- gaseous BCl2(NH2), name: aminodichloroborane: B2GP-PLYP-D3(BJ)//ωB97X-D3(BJ) (remark: not checked against measurements) adiabatic ionization energy 10.56 eV